{"compound": "monoclinic ZrO2", "system": "Mn replacing Zr", "method": "DD-RSH-CAM", "remark": "this method missed its lab check on levels", "emission width at 300 K (electron capture at charge -1) [eV]": 0.87}
{"compound": "MgO", "space_group": "Fm-3m", "system": "N on O's site", "method": "HSE06 hybrid DFT", "remark": "not checked against measurements", "emission width at 300 K (electron capture at charge 0) [eV]": 0.76}
{"compound": "α-Si3N4", "space_group": "P31c", "system": "Au interstitial", "method": "DD-RSH-CAM", "remark": "a lower state may be missing; this method missed its lab check on levels", "emission width at 300 K (hole capture at charge 0) [eV]": 0.63}
{"compound": "YAG (Y3Al5O12)", "space_group": "Ia-3d", "system": "Ni replacing Al, lattice site of multiplicity 16 and Wyckoff letter a, bonded to 6 O, bond lengths averaging 1.92 Å", "method": "DD-RSH-CAM", "remark": "this method missed its lab check on levels", "emission width at 300 K (electron capture at charge 0) [eV]": 0.77}